Computed values

[DFT (r2SCAN)] NaLa2(CO3)3F [P-6m2]: hydrostatic pressure coefficient of the energy gap = 60.4 meV/GPa, theoretical band gap volume deformation potential = -5.87 eV, theoretical derivative of the smallest direct gap with respect to ln V = -5.88 eV, bulk modulus = 97.2 GPa
[DFT (r2SCAN)] cubic CsF3Pb: hydrostatic pressure coefficient of the energy gap = -99.7 meV/GPa, theoretical band gap volume deformation potential = 4.58 eV, theoretical derivative of the smallest direct gap with respect to ln V = 4.58 eV, bulk modulus = 45.9 GPa
[r2SCAN+U+rVV10] CoRe2O8·4H2O [P-1, triclinic]: hydrostatic pressure coefficient of the energy gap = -105 meV/GPa, theoretical band gap volume deformation potential = 2.02 eV, theoretical derivative of the smallest direct gap with respect to ln V = 2.03 eV, normalized volume derivative of the magnetic moment, (V/M)(dM/dV) = -0.02, bulk modulus = 19.2 GPa
[r2SCAN+rVV10] Br2Yb [Pbca, orthorhombic]: hydrostatic pressure coefficient of the energy gap = 102 meV/GPa, theoretical band gap volume deformation potential = -3.31 eV, theoretical derivative of the smallest direct gap with respect to ln V = -3.28 eV, bulk modulus = 32.5 GPa
[r2SCAN+rVV10] Cl5K4Tl [I4/m, tetragonal]: hydrostatic pressure coefficient of the energy gap = -55.6 meV/GPa, theoretical band gap volume deformation potential = 1.21 eV, theoretical derivative of the smallest direct gap with respect to ln V = 1.19 eV, bulk modulus = 21.7 GPa
[r2SCAN+U] CoMg6MnO8 [P4/mmm, tetragonal]: hydrostatic pressure coefficient of the energy gap = -20.1 meV/GPa, theoretical band gap volume deformation potential = 3.40 eV, normalized volume derivative of the magnetic moment, (V/M)(dM/dV) = 0.12, bulk modulus = 169 GPa
[DFT (r2SCAN)] Nd5As4O12Cl3 [P2/c] (remark: 4f levels left out): hydrostatic pressure coefficient of the energy gap = 33.7 meV/GPa, theoretical band gap volume deformation potential = -2.33 eV, bulk modulus = 69.2 GPa
[r2SCAN+rVV10] rock salt ClRb: hydrostatic pressure coefficient of the energy gap = 178 meV/GPa, theoretical band gap volume deformation potential = -3.31 eV, theoretical derivative of the smallest direct gap with respect to ln V = -3.31 eV, bulk modulus = 18.6 GPa; vs lab value: pressure slope of the gap = 160 meV/GPa (NaCl structure, from exciton energy shift), bulk modulus = 15.6 GPa (ultrasonic)
[r2SCAN+rVV10] La2Se3 [Pnma]: hydrostatic pressure coefficient of the energy gap = -34.9 meV/GPa, theoretical band gap volume deformation potential = 2.27 eV, theoretical derivative of the smallest direct gap with respect to ln V = 2.27 eV, bulk modulus = 64.9 GPa
[r2SCAN+rVV10] ordered Mg0.75Hg0.25Te [P-43m, cubic]: hydrostatic pressure coefficient of the energy gap = 50.5 meV/GPa, theoretical band gap volume deformation potential = -2.00 eV, theoretical derivative of the smallest direct gap with respect to ln V = -2.00 eV, bulk modulus = 39.5 GPa
[r2SCAN+U] Fe3MnO24P6V2 [P1, triclinic]: hydrostatic pressure coefficient of the energy gap = 4.0 meV/GPa, theoretical band gap volume deformation potential = -0.61 eV, theoretical derivative of the smallest direct gap with respect to ln V = -0.60 eV, normalized volume derivative of the magnetic moment, (V/M)(dM/dV) = 0.14, bulk modulus = 151 GPa
[r2SCAN+rVV10] Cs2Se [Fdd2, orthorhombic]: hydrostatic pressure coefficient of the energy gap = 218 meV/GPa, theoretical band gap volume deformation potential = -2.75 eV, theoretical derivative of the smallest direct gap with respect to ln V = -2.71 eV, bulk modulus = 12.6 GPa
[DFT (r2SCAN)] Ag3F3O3W [R3, rhombohedral]: hydrostatic pressure coefficient of the energy gap = -13.7 meV/GPa, theoretical band gap volume deformation potential = 0.70 eV, theoretical derivative of the smallest direct gap with respect to ln V = 1.04 eV, bulk modulus = 51.3 GPa
[DFT (r2SCAN)] BaCaGe [Pnma, orthorhombic]: hydrostatic pressure coefficient of the energy gap = -45.1 meV/GPa, theoretical band gap volume deformation potential = 1.46 eV, theoretical derivative of the smallest direct gap with respect to ln V = 1.46 eV, bulk modulus = 32.3 GPa
[DFT (r2SCAN)] Ag2NiS6Ti2 [P-31m, trigonal]: hydrostatic pressure coefficient of the energy gap = -35.5 meV/GPa, theoretical band gap volume deformation potential = 2.43 eV, theoretical derivative of the smallest direct gap with respect to ln V = 2.04 eV, normalized volume derivative of the magnetic moment, (V/M)(dM/dV) = 0.04, bulk modulus = 68.4 GPa
[r2SCAN+rVV10] C12H18N8O6 [P-1]: hydrostatic pressure coefficient of the energy gap = -79.4 meV/GPa, theoretical band gap volume deformation potential = 1.16 eV, theoretical derivative of the smallest direct gap with respect to ln V = 1.03 eV, bulk modulus = 14.6 GPa